At the r²SCAN level, Ni3Rh (C2/m, #12) shows a magnetic moment of 0.80 μB per atom. At the r²SCAN level, Na2H2Te (C2/c, #15) shows a distance to the next valence band of 0.00 eV.